{"formula": "amorphous SiO₂ surface bearing 4.1 OH per square nanometre", "case": "etch step (*O)2Si(OH)2 + HF(g) → (*O)2SiF(OH) + H2O(g) (HF replacing OH), at a site where one Si atom starts bonded to O at 1.60, O at 1.63, O at 1.64, O at 1.64 Å, 1.45 nm² cell", "xc": "r2SCAN+rVV10", "remark": "one patch of a glass that a learned potential made; one site of one small amorphous model; the surface is metastable, as it has a lower form", "ZPVE correction to the activation barrier from the adsorbed state [eV]": -0.04, "ZPVE correction to the saddle-point energy relative to isolated reactants [eV]": 0.03, "zero-point energy change upon adsorption prior to reaction [eV]": 0.07, "zero-point vibrational energy correction to the overall reaction energy, separated reactants to separated products [eV]": 0.00}
{"formula": "W(110) with 0.9 Br/nm² on the terrace", "case": "etch step *WBr + *Br → WBr2(g) (the W is an adatom, and takes Br from the terrace), 1.13 nm² cell", "xc": "r2SCAN+rVV10", "remark": "the initial surface has a lower form", "zero-point vibrational energy correction to the activation barrier [eV]": -0.01}
{"formula": "H-terminated Si(111)", "case": "reaction PH3(g) + H* → PH2* + H2(g) (exchange with a surface group; the two bonds swap partners) at a surface Si atom, 1.15 nm² cell", "xc": "r2SCAN+rVV10", "difference in zero-point energy between the transition state and the adsorbed state [eV]": -0.08, "ΔE_ZPE of the TS with respect to the separated reactants [eV]": -0.05, "ZPE shift of the initial-state adsorption energy (before reaction) [eV]": 0.03, "zero-point vibrational energy (ZPVE) correction to the reaction energy between separated reactants and separated products [eV]": -0.10}
{"formula": "(2×1) Ge(100) with Cl on every dimer atom, one each", "case": "etch step Cl2(g) → Cl (on its neighbour Ge) + Cl (on the site's own Ge), with the surface's Ge-Ge (the named bond) parted (the first reaction of Cl2 near the Ge-Ge back bond of (*Ge)2GeCl2; once the site has reacted with 1 Cl2), 1.28 nm² cell", "xc": "r2SCAN+rVV10", "remark": "includes the strain of a crowded layer", "ZPVE correction to the activation barrier from the adsorbed state [eV]": -0.01, "ZPVE correction to the saddle-point energy relative to isolated reactants [eV]": 0.00, "zero-point energy change upon adsorption prior to reaction [eV]": 0.01, "difference in zero-point vibrational energy between the product and the separated reactants [eV]": 0.04}
{"formula": "hydroxylated (001) surface of monoclinic ZrO₂, bearing 7.5 bridging OH groups per square nanometre", "case": "reaction O-H* + SiMe3(NMe2) → O-SiMe3* + HNMe2 (first ligand exchange), 1.07 nm² cell", "xc": "r2SCAN+rVV10", "difference in zero-point energy between the transition state and the adsorbed state [eV]": 0.02, "ΔE_ZPE of the TS with respect to the separated reactants [eV]": 0.03, "ZPE shift of the initial-state adsorption energy (before reaction) [eV]": 0.01, "zero-point vibrational energy (ZPVE) correction to the reaction energy between separated reactants and separated products [eV]": 0.05}
{"formula": "AlN(0001) face with θ_OH = 3/4 and θ_H₂O = 1/4 on the topmost Al sites", "case": "etch step *Al + *OH + HF(g) + HF(g) → *Al-F + HF(g) + H2O(g) (HF turning OH into H2O, with a second HF as the proton's relay), 1.00 nm² cell", "xc": "r2SCAN+rVV10", "remark": "other bonds change too; the polar slab has an unscreened field; the saddle covers only a later part of the step; the surface is metastable, as it has a lower form", "change in zero-point energy from the adsorbed reactant to the transition state [eV]": 0.03, "ΔE_ZPE of the transition state vs. separated reactants [eV]": 0.18}
{"formula": "4H-SiC(0001) with a single hydrogen atom chemisorbed on each first-layer Si atom", "case": "etch step (*C)3SiH + HF(g) → (*C)2SiHF + *CH (HF breaking the Si-C back bond), 0.98 nm² cell", "xc": "r2SCAN+rVV10", "remark": "on the hexagonally stacked one of this polytype's two terraces", "change in zero-point energy from the adsorbed reactant to the transition state [eV]": -0.03, "ΔE_ZPE of the transition state vs. separated reactants [eV]": -0.02, "zero-point energy term in the adsorption energy of the pre-reaction complex [eV]": 0.01, "zero-point energy difference, product minus isolated reactants [eV]": 0.13}
{"formula": "(001) surface of SnF₄", "case": "ligand transfer F* + SiCl2(CH3)2 → Cl* + SiFCl(CH3)2, which hands Cl to a top Sn atom (originally bonded to 6 F), 1.65 nm² cell", "xc": "r2SCAN+rVV10", "ZPVE correction to the activation barrier from the adsorbed state [eV]": -0.01, "ZPVE correction to the saddle-point energy relative to isolated reactants [eV]": 0.04, "zero-point energy change upon adsorption prior to reaction [eV]": 0.04, "zero-point vibrational energy correction to the overall reaction energy, separated reactants to separated products [eV]": 0.00}
{"formula": "adsorbate-free Si(001)-(2×1) with one Ge atom immediately below the reaction site", "case": "reaction PH3(g) → PH2* + H* (dissociative adsorption) at the two atoms of one dimer (bare Si and bare Si), 2.36 nm² cell", "xc": "r2SCAN+rVV10", "difference in zero-point energy between the transition state and the adsorbed state [eV]": -0.10, "ΔE_ZPE of the TS with respect to the separated reactants [eV]": 0.00, "ZPE shift of the initial-state adsorption energy (before reaction) [eV]": 0.10, "zero-point vibrational contribution to the energy of reaction, with the separated reactants as the zero of energy and the product as the final state [eV]": 0.06}
{"formula": "β-Si3N4(0001) with 6.0 NH2 and 6.0 NH per nm²", "case": "reaction N-SiH2I* + NH2 → N-SiHI* + NH3 (hydrogen abstraction by a radical; following N-H* + SiH2I2 → N-SiH2I* + HI; the grafted Si is bonded to one NH of the surface), 1.50 nm² cell", "xc": "r2SCAN+rVV10", "ZPE(TS) − ZPE(adsorbed reactants) [eV]": 0.00, "change in zero-point energy from the separated reactants to the transition state [eV]": 0.04, "change in zero-point energy from isolated reactants to isolated products [eV]": 0.16}
{"formula": "adsorbate-free Cu(100)", "case": "etch step HF(g) → F (on 2 Cu) + H (on 2 Cu) (HF breaking its H-F bond), 1.01 nm² cell", "xc": "r2SCAN+rVV10", "ZPVE correction to the activation barrier from the adsorbed state [eV]": -0.15, "ZPVE correction to the saddle-point energy relative to isolated reactants [eV]": -0.14, "zero-point energy change upon adsorption prior to reaction [eV]": 0.01, "difference in zero-point vibrational energy between the product and the separated reactants [eV]": -0.04}
{"formula": "amorphous InGaZnO4 with 6.9 OH per nm²", "case": "reaction O-H* + TiCl4 → O-TiCl3* + HCl (first ligand exchange), 1.16 nm² cell", "xc": "r2SCAN+rVV10", "remark": "one patch of a glass that a learned potential made; other bonds change too", "ΔE_ZPE for the forward barrier, measured from the beginning of the path [eV]": -0.15, "ΔE_ZPE of the TS with respect to the separated reactants [eV]": -0.12, "zero-point vibrational energy (ZPVE) correction to the reaction energy between separated reactants and separated products [eV]": -0.14}